Q: What does r2SCAN give for Cu2HgGeSe2Te2 (Amm2)?
A: The crystal density is 6.511 g/cm³, the mean NN distance is 2.510 angstrom, the a is 8.496 angstrom, the lattice parameter b is 8.497 angstrom and the c is 11.49 angstrom.

Q: What does GAM give for L21 TiCo2Ga?
A: The Debye temperature from elastic constants is 526.8 K.

Q: What does HSE06 give for PdNiSn (P-62m)?
A: The formation enthalpy is -0.43 eV per atom.

Task: estimate the HSE06 result for Pb2HgZn2Te5 (R3m).
Answer: computed direct gap E_g,dir 1.335 eV